DFT results

With DFT-LDA, we obtain for BeLiAgGeS4 [I-4] (remark: doubtful) a hole mass (harmonic mean over directions) of 0.809 m_e.